DFT results

Experimentally, Si (Fd-3m) has a defect level above the valence band of 0.48 eV (for H, acceptor level (0/-), interstitial atomic hydrogen) and a defect level below the conduction band of 0.6 eV (for H, acceptor, tetrahedral interstitial site, capacitance transient).
Task: estimate the HISS result for an interstitial H atom (H_i) in Si (net spin 1 μB at charge 0 and 0 μB at charge -1, in a metastable form at charge 0) (remark: one charge is never the lowest (negative U); this method missed its lab check).
Answer: ε(-/0) − E_v 0.69 eV and E_c − ε(-/0) 0.73 eV

Q: What does r2SCAN meta-GGA give for interstitial O in amorphous In-Ga-Zn oxide (In:Ga:Zn = 3:2:1) (at a site where it rests at charge 0 as a peroxide ion, with O bonded to In at 2.13 Å, and O bonded to In at 2.26 Å, In at 2.36 Å, In at 2.37 Å) (remark: a learned potential made the glass; not checked against measurements, and a related check on crystals missed; one site in one model)?
A: The ε(2-/0) − E_v is 0.86 eV.

Q: What does r2SCAN+rVV10 with HSE06 band edges + a hydrogenic model with r2SCAN's band mass give for an interstitial Cu atom (Cu_i) in α-GeTe (remark: a lower state may be missing; spin-orbit coupling matters here, and is left out; less sure for a partly filled d or f shell; this method missed its lab check)?
A: The ε(0/+) − E_v is 0.72 eV and the E_c − ε(0/+) is 0.00 eV.

Task: estimate the dielectric-dependent range-separated hybrid r2SCAN result for Se-for-P substitution in suspended monolayer black phosphorus (remark: such values missed their lab check).
Answer: ε(0/+) − E_v 0.58 eV, E_c − ε(0/+) 1.57 eV, (+1/0) charge transition level relative to the vacuum level -5.18 eV, ε(-/0) − E_v 1.80 eV, E_c − ε(-/0) 0.35 eV and (0/-1) charge transition level relative to the vacuum level -3.96 eV

Task: estimate the r2SCAN meta-GGA result for a vacancy of C in C (Fd-3m) (in its lowest form at each charge) (remark: the spin is unsure).
Answer: ε(-/0) − E_v 1.80 eV, linear pressure coefficient of ε(0/-1) − E_VBM -1 meV/GPa and ∂(E_CBM − ε(0/-1))/∂P 6 meV/GPa

Task: estimate the r2SCAN with HSE06 band edges result for an interstitial Ta atom (Ta_i) in zinc blende AlP (remark: a lower state may be missing; spin-orbit coupling matters here, and is left out; less sure for a partly filled d or f shell; a charge may not be stable; an unsure finite-size correction).
Answer: ε(2+/3+) − E_v 0.03 eV and E_c − ε(2+/3+) 2.25 eV

Task: estimate the rev-vdW-DF2 result for Cr substituting for Mo in free-standing monolayer 2H-MoS2 (remark: such values missed their lab check).
Answer: ε(-/0) − E_v 1.86 eV, E_c − ε(-/0) -0.13 eV and (0/-1) charge transition level relative to the vacuum level -4.30 eV

Q: What does DD-r2SCAN give for interstitial Ir in monoclinic HfO2 (P21/c) (net spin 2 μB at charge +5 and 1 μB at charge +4) (remark: an unsure charge correction; the host itself traps this carrier about as well)?
A: The ε(4+/5+) − E_v is 0.40 eV and the E_c − ε(4+/5+) is 6.18 eV.

Q: What does r2SCAN with HSE06 band edges give for a substitutional Ru impurity at the Ti site (Ru_Ti) in cubic perovskite TiSrO3 (remark: not converged with the cell's size; less sure for a partly filled d or f shell; a charge may not be stable; the host's gap is unsure)?
A: The ε(3+/4+) − E_v is 0.67 eV and the E_c − ε(3+/4+) is 2.66 eV.

Task: estimate the HSE06 hybrid DFT result for a substitutional Mo impurity at the Be site (Mo_Be) in α-BeO (remark: less sure for a partly filled d or f shell; the host's gap may be too narrow).
Answer: ε(2+/3+) − E_v 1.20 eV, E_c − ε(2+/3+) 8.36 eV, ε(+/2+) − E_v 3.87 eV, E_c − ε(+/2+) 5.70 eV, ε(0/+) − E_v 5.27 eV and E_c − ε(0/+) 4.29 eV

Task: estimate the HSE06 hybrid DFT result for a V_W substitution paired with a neighbouring S vacancy in unsupported monolayer 2H-WS2 (remark: such values missed their lab check).
Answer: ε(0/+) − E_v -0.18 eV, E_c − ε(0/+) 2.54 eV, (+1/0) charge transition level relative to the vacuum level -6.29 eV, ε(-/0) − E_v 0.84 eV, E_c − ε(-/0) 1.52 eV and (0/-1) charge transition level relative to the vacuum level -5.27 eV

Q: What does HSE06 hybrid DFT give for N_O in amorphous In-Ga oxide (In:Ga = 1:5) (at an O site originally bonded to Ga at 1.87 Å, Ga at 1.89 Å, In at 2.13 Å) (remark: a learned potential made the glass; not checked against measurements, and a related check on crystals missed; one site in one model)?
A: The ε(-/+) − E_v is 1.92 eV.

Task: estimate the HSE06 hybrid DFT result for interstitial Mn in ZnInGaO4 (R3m) (remark: a lower state may be missing; less sure for a partly filled d or f shell; the host's gap may be too narrow; the guest may have taken a host atom's site; this method missed its lab check).
Answer: ε(2+/3+) − E_v 1.57 eV and E_c − ε(2+/3+) 1.46 eV

Q: What does r2SCAN with HSE06 band edges + a hydrogenic model with r2SCAN's band mass give for a substitutional Cl impurity at the N site (Cl_N) in GaN (remark: the host's gap may be too narrow)?
A: The ε(+/2+) − E_v is 3.10 eV, the E_c − ε(+/2+) is 0.11 eV, the ε(0/+) − E_v is 3.19 eV and the E_c − ε(0/+) is 0.03 eV.

Q: What does G0W0 from r2SCAN + r2SCAN+rVV10 relaxation energies give for a substitutional P impurity at the Al site (P_Al) in AlSb (remark: spin-orbit coupling matters here, and is left out; not converged with the cell's size; not checked against measurements)?
A: The ε(+/2+) − E_v is 0.39 eV, the ε(0/+) − E_v is 0.83 eV and the ε(-/0) − E_v is 1.75 eV.

Q: What does HSE06 hybrid DFT give for Br on C's site in 4H-SiC (P63mc) (on the 2b site with 4 Si neighbours at a mean 1.88 Å) (remark: the host's gap may be too narrow)?
A: The ε(2+/3+) − E_v is 1.79 eV, the E_c − ε(2+/3+) is 1.35 eV, the ε(-/0) − E_v is 2.76 eV and the E_c − ε(-/0) is 0.38 eV.

Q: What does r2SCAN with HSE06 band edges + a polaron self-interaction correction give for an interstitial Mg atom (Mg_i) in rutile TiO2 (P42/mnm) (remark: a lower state may be missing; the host's gap is unsure)?
A: The ε(+/2+) − E_v is 3.25 eV and the E_c − ε(+/2+) is 0.13 eV.

Q: What does HSE06 (relaxed in HSE06) give for interstitial O in amorphous In-Ga-Zn oxide (In:Ga:Zn = 10:1:1) (at a site where it rests at charge 0 as a peroxide ion, with O bonded to In at 2.12 Å, Ga at 2.15 Å, and O bonded to In at 2.17 Å, In at 2.18 Å) (remark: a learned potential made the glass; not checked against measurements, and a related check on crystals missed; one site in one model)?
A: The ε(2-/0) − E_v is 1.45 eV.

Measurements on Ge (Fd-3m) find a defect level above the valence band of 0.2 eV (for Pt, acceptor, second of three levels) and a defect level below the conduction band of 0.2 eV (for Pt, second acceptor level).
Task: estimate the HISS result for a substitutional Pt atom (Pt_Ge) in Ge (net spin 1 μB at charge -1 and 0 μB at charge -2) (remark: the spin is unsure; this method missed its lab check).
Answer: ε(2-/-) − E_v 0.85 eV and E_c − ε(2-/-) 0.22 eV

Q: What does HSE06 + a hydrogenic model with r2SCAN's band mass give for a substitutional Sn impurity at the Ga site (Sn_Ga) in CuAu-ordered Ga0.5Al0.5As (an ordered alloy) (remark: not converged with the cell's size; this method missed its lab check)?
A: The ε(0/+) − E_v is 1.83 eV and the E_c − ε(0/+) is 0.02 eV.

Q: What does r2SCAN with HSE06 band edges give for Ir on Sn's site in rutile SnO2 (P42/mnm) (remark: spin-orbit coupling matters here, and is left out; less sure for a partly filled d or f shell; the host's gap may be too narrow)?
A: The ε(+/2+) − E_v is 0.68 eV, the E_c − ε(+/2+) is 2.18 eV, the ε(0/+) − E_v is 1.99 eV and the E_c − ε(0/+) is 0.86 eV.

Q: What does HSE06 hybrid DFT give for Pt on Si's site in alpha-quartz SiO2 (P3221) (in its lowest form at each charge) (remark: a doubtful state; not checked against measurements)?
A: The ε(-/0) − E_v is 3.27 eV.

Q: What does r2SCAN with HSE06 band edges give for a substitutional Ti impurity at the Al site (Ti_Al) in AlN (remark: less sure for a partly filled d or f shell; the host's gap may be too narrow; this method missed its lab check)?
A: The ε(0/+) − E_v is 3.88 eV, the E_c − ε(0/+) is 1.72 eV, the ε(-/0) − E_v is 5.00 eV and the E_c − ε(-/0) is 0.60 eV.

Task: estimate the r2SCAN+rVV10 with HSE06 band edges result for Mo on Ge's site in cristobalite-like GeSe2 (I-42d) (remark: less sure for a partly filled d or f shell; a charge may not be stable).
Answer: ε(+/2+) − E_v 0.03 eV, E_c − ε(+/2+) 2.35 eV, ε(-/0) − E_v 1.65 eV, E_c − ε(-/0) 0.73 eV, ε(2-/-) − E_v 1.78 eV and E_c − ε(2-/-) 0.60 eV